Simulation summary

r2SCAN+rVV10 gives a bilayer of WSSe (S-W-Se from the bottom) on WSe2 sliding from AbA BaB to AbA CbC stacking (sites lettered from the bottom, anions in capitals, strained to a common lattice) (remark: not checked against measurements) an a of 3.268 angstrom, a WSe₂ layer strain (biaxial) of -1.06 %, a biaxial strain of the WSSe (S-W-Se from the bottom) layer of 0.97 %, a magnitude of the electrostatic potential step across a lone WSSe layer on this lattice of 0.706 V, a change in the vacuum-to-vacuum electric potential difference, top minus bottom of -12.0 mV and a switchable vertical polarization in 2D (half the absolute difference in areal dipole density between the two states) of 0.053 pC/m.
HSE06 predicts that a vacancy of Ge next to a vacancy of Si in zinc-blende SiGe (F-43m) (an ordered alloy, charge +1, spin 1/2, about Cs symmetry, nucleus: Ge with 3 Si at 2.38 to 2.40 Å, 6.11 Å from the atom with the most spin) has a spin-up minus spin-down electron count in the atom's Voronoi cell of 0.206 electrons, a PAW-sphere s spin population of the atom of 0.016 electrons, a local p-channel spin population (PAW-sphere projection) of 0.091 electrons and a d-projected spin magnetization within the atom's PAW sphere of -0.001 electrons.
r2SCAN+rVV10 gives rock salt GaN with Mg on 8.33% of the cation sites and Ti on 8.33% of the cation sites (stress-free, one quasi-random Ga40Mg4Ti4N48 cell) a mean Bader net atomic charge on gallium of 1.75 e, a mean Bader net atomic charge on titanium of 2.11 e, a mean Bader net atomic charge on magnesium of 1.72 e and a mean Bader net atomic charge on nitrogen of -1.78 e.
r2SCAN predicts that an In atom (bonded to 5 O; to 6 O without the defect; 3.09 Å from the defect) at interstitial H (charge +1; as a hydroxyl; nearest metals In at 2.5 Å, In at 2.8 Å, In at 2.9 Å, In at 3.1 Å and In at 3.1 Å) in amorphous 3:1:1 indium-gallium-zinc oxide (remark: such values missed their lab check, which had only other elements; a learned potential made the glass) has a QCC C_Q for In-115 of 123 MHz and an electric field gradient asymmetry parameter of 0.64.